DFT results

Within ωB97X-D3(BJ), the gas-phase oxidative addition CuCl + GeH4 → CuH(GeH3)Cl (remark: a species has a lower, rearranged form; a species is a high-lying triplet, not what would really form) is found to have a Ge-H distance (broken bond, in the product) of 3.93 Å, a Ge-H Mayer bond order (broken bond, in the product) of 0.02, a Cu-Ge distance (new bond in the product) of 2.53 Å, a Cu-Ge Mayer bond order (new bond in the product) of 0.48, a Cu-H distance (new bond in the product) of 1.52 Å and a Cu-H Mayer bond order (new bond in the product) of 0.77.